First-principles data

Q: What does DD-RSH-CAM give for Ca_Ga in ordered Ga0.75Al0.25P [No. 215] (alloy with an ordered atomic arrangement) (remark: this method missed its lab check on levels)?
A: The ZPL (e⁻ capture at q = 0) is 1.99 eV, the relaxation energy E_rel (electron capture, initial charge 0) is 0.22 eV, the mean phonon energy ħω for electron capture at q = 0 is 29 meV, the Huang–Rhys factor S (lower bound, electron capture, q = 0) is 7.8, the configuration-coordinate crossing-point barrier for electron capture by the 0 charge state is 3.54 eV and the photoluminescence peak energy for radiative recombination of a conduction-band electron with the defect in charge state 0 is 1.77 eV.

Task: estimate the HSE06 result for O interstitial in amorphous In-Zn-O (In:Zn = 1:3) (mean of the values at the individual sites) (remark: a learned potential made the glass; not checked against measurements; it may sooner change its charge at most sites; a lower hop is often missed).
Answer: lowest single-hop barrier (charge 0, the O-O bond passes to another pair of O) 1.46 eV